{"compound": "orthorhombic strontium zirconium titanium oxide (Sr3ZrTi2O9)", "space_group": "Cmmm", "system": "(001) in-plane biaxial strain of -2.25%, no out-of-plane cell relaxation", "method": "PBE+U", "calculated direct band gap [eV]": 2.834}
{"compound": "SiGe7", "space_group": "P-43m", "system": "-0.8% biaxial strain in the (111) plane", "method": "GFN1-xTB (tight binding)", "calculated E_g [eV]": 0.20}
{"compound": "tetragonal rubidium potassium silver oxide (Rb3K3Ag2O2)", "space_group": "P-4m2", "method": "DFT-PBE", "remark": "doubtful: the gap is so narrow that the bands may be inverted", "hole effective mass (harmonic mean over directions) [mₑ]": 1.117}
{"compound": "trigonal titanium molybdenum nitride (TiMoN2)", "space_group": "P-3m1", "method": "DFT-PBEsol", "electronic density of states near the Fermi level (within about 0.2 eV) [states/eV per atom]": 0.282, "G_Hill [GPa]": 230.0, "Hill-averaged Young's modulus [GPa]": 561.6, "C11 [GPa]": 561.5, "C12 [GPa]": 196.7, "C13 [GPa]": 183.4}